Computed values

We ran PBE+D3 on monoclinic In2GeSiO7 (space group Cm, no. 8) (under biaxial strain of +3.6% in the (001) plane) (remark: doubtful) and found that its harmonic average of the effective mass of holes over crystal directions is 6.914 mₑ. We ran r²SCAN on Pb2HfTiO6 (space group P4mm) and found that its me* is 0.90 mₑ.